We ran r2SCAN + a Boltzmann size-effect model on Nb5B6 (Cmmm) ((110) top surface, current in that plane and perpendicular to [001], single crystal with fully diffuse surfaces, with the a axis shorter than b) (remark: not checked against measurements; its bulk resistivity comes from a calculation that missed its lab check) and found that its resistivity at 295 K for a film thickness of 5 nm is 22.8 μΩ·cm, its resistivity at 295 K for a film thickness of 10 nm is 17.6 μΩ·cm and its resistivity at 295 K for a film thickness of 20 nm is 14.8 μΩ·cm.